chalcopyrite CuInSe2 was studied in r2SCAN, where its absorption of a small sphere in water (400 to 700 nm) equals 11 μm²/μm³ and its absorption of a small sphere in water (700 to 1350 nm) equals 2.5 μm²/μm³.